| formula | system | theory | result |
|---|---|---|---|
| gaseous CHF2O⁺ | singlet, rearranged, cation of: difluoromethoxy radical | ωB97X-D3(BJ) | minimum internuclear distance r_min(C–F) 1.257 angstrom; C–H separation 1.894 angstrom; C–O separation 1.248 angstrom |
| gaseous CF4⁺ | doublet, in loosely held pieces, cation of: carbon tetrafluoride | ωB97X-D3(BJ) | minimum internuclear distance r_min(C–F) 1.236 angstrom |